compound  case  method  mean surface-adsorbate C-Cu bond length [Å]  mean qB of the largest adsorbed fragment of each molecule [e]  change in cell dipole moment relative to the uninhibited surface, positive with the positive end outward [e Å]
Cu(111) (clean surface)  inhibitor layer of iodoethane (bound by EtI → C2H5* + I*), 1.48 nm² supercell, coverage of 0.7 molecules/nm²  r²SCAN+rVV10  2.25  -0.32  0.29